Simulation summary

| formula | system | theory | remark | result |
|---|---|---|---|---|
| CH2CHCH(a) → C2H2(a) + CH2(a), CoSi2(110), Co/Si termination | - | harmonic transition-state theory on rev-vdW-DF2 | this method missed its lab check on barriers | log10(kf/s⁻¹) at 200 °C 0.6; log10(kf/s⁻¹) at 300 °C 2.8; log10(kf/s⁻¹) at 400 °C 4.3; log10 of the reverse rate constant in s⁻¹ at 300 °C, per site at unit coverages 2.2 |
| reaction AlH2(Me-amd)* → AlH2* + Me-amd* on Al/Cu-terminated η2-CuAl(001) (axes b < c < a) | Me-amd: N,N'-dimethylacetamidinate | harmonic transition-state theory on RPBE//rev-vdW-DF2 | - | log10(kf/s⁻¹) at 200 °C 13.0; log10(kf/s⁻¹) at 300 °C 13.1; log10(kf/s⁻¹) at 400 °C 13.1; log10 of the reverse rate constant in s⁻¹ at 300 °C, per site at unit coverages 7.5; log10 of the reaction probability per gas-surface collision at 300 °C -1.7 |
| the reaction Ru(acac)2(CO)* → Ru(acac)2* + CO* on Al/Ru-terminated RuAl(110) | acac: acetylacetonate | harmonic transition-state theory on RPBE//rev-vdW-DF2 | the barrier may be too low, as DFT didn't follow the whole path | log10(kf/s⁻¹) at 200 °C 6.3; log10(kf/s⁻¹) at 300 °C 7.6; log10(kf/s⁻¹) at 400 °C 8.4; log10 of the reverse rate constant in s⁻¹ at 300 °C, per site at unit coverages 3.0 |
| reaction MoO2(acac)2* → MoO2(CH3C(O)CC(CH3)O)(acac)* + H* on Mo(110) precovered with 4.6 H per nm² | 1.75 nm² cell, acac: acetylacetonate | harmonic transition-state theory on RPBE//rev-vdW-DF2 | an adsorbed state may be short-lived; may be too fast, as any rise to the separated fragments isn't counted | log10(kf/s⁻¹) at 200 °C 6.1; log10(kf/s⁻¹) at 300 °C 7.3; log10(kf/s⁻¹) at 400 °C 8.2 |
| the reaction NbI5* → NbI4* + I* on Si-terminated NbSi2(10-12) precovered with 13.7 Si per nm² | 1.53 nm² cell | harmonic transition-state theory on RPBE//rev-vdW-DF2 | the surface itself rearranges; the layer has a lower arrangement that the search missed; the barrier may be too high, as the path starts above the reactants' lowest state; no saddle was found on the path; may be too fast, as any rise to the separated fragments isn't counted | log10(kf/s⁻¹) at 200 °C 7.8; log10(kf/s⁻¹) at 300 °C 9.0; log10(kf/s⁻¹) at 400 °C 9.8 |
| HCHO* → HCO* + H* on Ru(0001) precovered with 1.3 cod nm⁻² | 1.59 nm² cell, cod: 1,5-cyclooctadiene | harmonic transition-state theory on optB88-vdW//rev-vdW-DF2 | the same calculation in rev-vdW-DF2 missed its lab check on clean surfaces' barriers | log10(kf/s⁻¹) at 200 °C 10.4; log10(kf/s⁻¹) at 300 °C 10.9; log10(kf/s⁻¹) at 400 °C 11.3; log10 of the reverse rate constant in s⁻¹ at 300 °C, per site at unit coverages 6.8 |
| SiBrI2* scission to SiI2* + Br* on Si-terminated ZrSi2 (021) (axis convention c < a < b) | - | harmonic transition-state theory on rev-vdW-DF2 | this method missed its lab check on barriers | log10(kf/s⁻¹) at 200 °C 8.2; log10(kf/s⁻¹) at 300 °C 9.0; log10(kf/s⁻¹) at 400 °C 9.6; log10 of the reverse rate constant in s⁻¹ at 300 °C, per site at unit coverages 1.6 |
| SiBrI* → SiI* + Br* on the Si/Ti-terminated C54-TiSi2(131) surface (lattice parameters a < b < c) | - | harmonic transition-state theory on optB88-vdW//rev-vdW-DF2 | the same calculation in rev-vdW-DF2 missed its lab check on barriers; a bond is so stretched that an adsorbate may be little more than its pieces; further bonds break past the saddle | log10(kf/s⁻¹) at 200 °C 12.0; log10(kf/s⁻¹) at 300 °C 12.1; log10(kf/s⁻¹) at 400 °C 12.1 |
| surface reaction Rh(CH2CHCH2)3_ads → Rh(CH2CHCH2)2(CH2CHCH)_ads + H_ads on Rh(211) with 7.9 × 10¹⁴ cm⁻² of preadsorbed NH | surface cell area 1.78 nm² | harmonic transition-state theory on rev-vdW-DF2 | this method missed its lab check on clean surfaces' barriers; an adsorbed state may be short-lived; the layer rearranges into a higher form than its reference, and a lower one may exist; the barrier may be too low, as DFT didn't follow the whole path; may be too fast, as any rise to the separated fragments isn't counted | log10(kf/s⁻¹) at 200 °C 3.0; log10(kf/s⁻¹) at 300 °C 4.7; log10(kf/s⁻¹) at 400 °C 6.0 |
| reaction Co(acac)2* → Co(acac)* + acac* on Al/Co-terminated CoAl(110) | acac: acetylacetonate | harmonic transition-state theory on r²SCAN+rVV10//rev-vdW-DF2 | the same calculation in rev-vdW-DF2 missed its lab check on barriers; the energy of spin polarization is rev-vdW-DF2's; the program warned about an electronic state; may be bound too weakly, as this method favours another spin; the slab's lower magnetic state isn't used | log10(kf/s⁻¹) at 200 °C -2.6; log10(kf/s⁻¹) at 300 °C 0.5; log10(kf/s⁻¹) at 400 °C 2.7; log10 of the reverse rate constant in s⁻¹ at 300 °C, per site at unit coverages -0.9 |
| reaction CH3OH* → CH3* + OH* on Ir(211) precovered with 1.6 (MeCp) per nm² | surface cell area 1.82 nm² | harmonic transition-state theory on rev-vdW-DF2 | this method missed its lab check on clean surfaces' barriers; a lower path, on which other bonds change too, may exist | log10(kf/s⁻¹) at 200 °C -1.8; log10(kf/s⁻¹) at 300 °C 0.8; log10(kf/s⁻¹) at 400 °C 2.6; log10 of the reverse rate constant in s⁻¹ at 300 °C, per site at unit coverages -9.9; log₁₀ of the reaction probability per gas-surface collision at 300 °C, without blocking by the layer -9.1 |
| the reaction CH3C* → CH3* + C* on Al/Cu-terminated θ-CuAl2(101) | - | harmonic transition-state theory on RPBE//rev-vdW-DF2 | - | log10(kf/s⁻¹) at 200 °C -4.6; log10(kf/s⁻¹) at 300 °C -1.5; log10(kf/s⁻¹) at 400 °C 0.7 |
| the reaction Ni(CH2CHCH2)(Cp)* → Ni(CH2CHCH)(Cp)* + H* on Si-terminated NiSi2(111) precovered with 5.2 CH2CHCH2 per nm² | 1.15 nm² cell | harmonic transition-state theory on rev-vdW-DF2 | this method missed its lab check on clean surfaces' barriers; the surface itself rearranges; the layer rearranges into a lower form than its reference; the layer has a lower arrangement that the search missed; counts from the reactant's rearranged layer; the top may be too high, as its layer is in a higher form than the reactant's; the search may have missed a lower arrangement of the layer; may be too fast, as any rise to the separated fragments isn't counted | log10(kf/s⁻¹) at 200 °C -6.9; log10(kf/s⁻¹) at 300 °C -3.6; log10(kf/s⁻¹) at 400 °C -1.2 |
| the reaction MoBr3* → MoBr2* + Br* on Si-terminated hexagonal MoSi2(10-11) | - | harmonic transition-state theory on RPBE//rev-vdW-DF2 | the surface itself rearranges | log10(kf/s⁻¹) at 200 °C 10.0; log10(kf/s⁻¹) at 300 °C 10.5; log10(kf/s⁻¹) at 400 °C 10.8; log10 of the reverse rate constant in s⁻¹ at 300 °C, per site at unit coverages 5.4 |
| reaction Hf(N(CH3)2)2CpN* → Hf(N(CH3)2)2(Cp)* + N* on Hf/N-terminated HfN(100) | - | harmonic transition-state theory on RPBE//rev-vdW-DF2 | only an estimate, as no saddle converged | log10(kf/s⁻¹) at 200 °C -12.5; log10(kf/s⁻¹) at 300 °C -8.1; log10(kf/s⁻¹) at 400 °C -5.0 |
| CH3C(C)NH* → CH3CNH* + C* on Pt(111) | - | harmonic transition-state theory on optB88-vdW//rev-vdW-DF2 | the same calculation in rev-vdW-DF2 missed its lab check on barriers | log10(kf/s⁻¹) at 200 °C 2.1; log10(kf/s⁻¹) at 300 °C 4.0; log10(kf/s⁻¹) at 400 °C 5.3; log10 of the reverse rate constant in s⁻¹ at 300 °C, per site at unit coverages 2.8 |
| the reaction NiCl2* + Al* → AlCl* + NiCl* on Al-terminated Ni2Al3(10-11) | - | harmonic transition-state theory on rev-vdW-DF2 | this method missed its lab check on barriers; the saddle is only one stage's, and another may be higher; DFT didn't follow the whole path | base-10 logarithm of the per-site forward rate constant in s⁻¹ at 200 °C and unit coverages 4.4; base-10 logarithm of the per-site forward rate constant in s⁻¹ at 300 °C and unit coverages 5.8; base-10 logarithm of the per-site forward rate constant in s⁻¹ at 400 °C and unit coverages 6.8; log10 of the reverse rate constant in s⁻¹ at 300 °C, per site at unit coverages 6.2 |
| reaction Ni(iPr-dad)2* → Ni(CH3CH(CH3)NCHCHNC(CH3)CH3)(iPr-dad)* + H* on Ni/Si-terminated NiSi(111) precovered with 0.6 iPr-dad per nm² | 1.54 nm² cell, iPr-dad: 1,4-diisopropyl-1,4-diazabutadiene | harmonic transition-state theory on optB88-vdW//rev-vdW-DF2 | the same calculation in rev-vdW-DF2 missed its lab check on clean surfaces' barriers; the layer rearranges into a higher form than its reference, and a lower one may exist; may be too fast, as any rise to the separated fragments isn't counted | log10(kf/s⁻¹) at 200 °C 6.7; log10(kf/s⁻¹) at 300 °C 8.1; log10(kf/s⁻¹) at 400 °C 9.0 |
| the reaction Ti(N(CH3)2)2Cl2* → Ti(CH3NCH2)(N(CH3)2)Cl2* + H* on Al-terminated γ-TiAl(110) precovered with 3.7 N(CH3)2 per nm² | 1.37 nm² cell | harmonic transition-state theory on rev-vdW-DF2 | this method missed its lab check on clean surfaces' barriers; the program warned about an electronic state; no saddle was found on the path; may be too fast, as any rise to the separated fragments isn't counted | log10(kf/s⁻¹) at 200 °C -2.7; log10(kf/s⁻¹) at 300 °C 0.3; log10(kf/s⁻¹) at 400 °C 2.4; log₁₀ of the reaction probability per gas-surface collision at 300 °C, without blocking by the layer -12.8 |
| reaction Ta(CH3)3Cl2* + H* -> Ta(CH3)3Cl* + HCl* on aluminum-terminated Al3Ta(110) precovered with 17.2 H/nm² | surface cell area 1.4 nm² | harmonic transition-state theory on rev-vdW-DF2 | this method missed its lab check on clean surfaces' barriers; the surface itself rearranges; the layer rearranges into a higher form than its reference, and a lower one may exist; the barrier may be too high, as the path starts above the reactants' lowest state; the search may have missed a lower arrangement of the layer; may include a further rebuilding of the surface; the path's real top is probably higher; a lower path may have been missed; only an estimate, as no saddle converged; may be too fast, as any rise to the separated fragments isn't counted | base-10 logarithm of the per-site forward rate constant in s⁻¹ at 200 °C and unit coverages -19.7; base-10 logarithm of the per-site forward rate constant in s⁻¹ at 300 °C and unit coverages -13.6; base-10 logarithm of the per-site forward rate constant in s⁻¹ at 400 °C and unit coverages -9.3 |
| the reaction MoBr4* + Si* → MoBr3* + SiBr* on Si-terminated Mo3Si(110) precovered with 8.9 Si per nm² | 1.35 nm² cell | harmonic transition-state theory on r²SCAN+rVV10//rev-vdW-DF2 | the same calculation in rev-vdW-DF2 missed its lab check on clean surfaces' barriers; an adsorbed state may be short-lived; only an estimate, as no saddle converged; may be too fast, as any rise to the separated fragments isn't counted | base-10 logarithm of the per-site forward rate constant in s⁻¹ at 200 °C and unit coverages 2.8; base-10 logarithm of the per-site forward rate constant in s⁻¹ at 300 °C and unit coverages 4.5; base-10 logarithm of the per-site forward rate constant in s⁻¹ at 400 °C and unit coverages 5.8 |
| reaction of adsorbed Al(CH3)3Cl with adsorbed ZrCl3 to adsorbed Al(CH3)2Cl and adsorbed Zr(CH3)Cl3 on Al-terminated D0₂₃-ZrAl3(110) | - | harmonic transition-state theory on RPBE//rev-vdW-DF2 | the path's real top is probably higher; only an estimate, as no saddle converged | base-10 logarithm of the per-site forward rate constant in s⁻¹ at 200 °C and unit coverages 10.1; base-10 logarithm of the per-site forward rate constant in s⁻¹ at 300 °C and unit coverages 10.5; base-10 logarithm of the per-site forward rate constant in s⁻¹ at 400 °C and unit coverages 10.8; log10 of the reverse rate constant in s⁻¹ at 300 °C, per site at unit coverages 5.9 |
| the reaction Ti(N(CH3)2)(NH3)(Cp)* → Ti(N(CH3)2)(Cp)* + NH3* on N/Ti-terminated TiN(100) | - | harmonic transition-state theory on RPBE//rev-vdW-DF2 | - | log10(kf/s⁻¹) at 200 °C 13.0; log10(kf/s⁻¹) at 300 °C 13.0; log10(kf/s⁻¹) at 400 °C 13.0; log10 of the reverse rate constant in s⁻¹ at 300 °C, per site at unit coverages 7.2 |
| reaction Ni(tmeda)Cl* + AlH3Cl* → NiH(tmeda)Cl* + AlH2Cl* on Al-terminated NiAl(100) | tmeda: tetramethylethylenediamine | harmonic transition-state theory on rev-vdW-DF2 | this method missed its lab check on barriers | base-10 logarithm of the per-site forward rate constant in s⁻¹ at 200 °C and unit coverages 12.0; base-10 logarithm of the per-site forward rate constant in s⁻¹ at 300 °C and unit coverages 12.1; base-10 logarithm of the per-site forward rate constant in s⁻¹ at 400 °C and unit coverages 12.3; log10 of the reverse rate constant in s⁻¹ at 300 °C, per site at unit coverages 11.1 |